First-principles data

* GaLiHf<sub>2</sub> [Fm-3m]: DFT (LDA) density of states within about 0.2 eV of the Fermi energy 0.458 states/eV per atom, ⟨v<sub>F</sub>⟩ 3.494 10⁵ m/s
* InGaNBi [P3m1]: PET-OMAD-S (machine-learned potential) (remark: without LO-TO splitting) highest phonon wavenumber at q = 0 (without LO–TO splitting) 512 cm⁻¹
* AuMgSrSi<sub>2</sub> [I-4m2]: DFT (PBEsol) heat of formation -0.53 eV atom⁻¹
* SbSF [Pnma]: PET-MAD-S 1.6+D3(BJ) (machine-learned potential) volume 18.7 Å³/atom